First-principles data

crystal & case & theory & remark & N IAO charge (ground state) [e] \\
\hline
Si$_{3}$N$_{4}$/Al$_{0.25}$Ga$_{0.75}$N (polar faces) & N atom (bonded to 3 Si at 1.70 to 1.86 Å; 1.9 Å from the defect's centre; 3.6 Å into the amorphous Si3N4 from the interface at the N face (000-1) of Al0.25Ga0.75N) at a Si dangling bond (backed by three N) (charge -1; 5.2 Å into the amorphous Si3N4 from the interface at the N face (000-1) of Al0.25Ga0.75N) in a stack & HSE06 hybrid DFT & one small model of the interface & -1.12 \\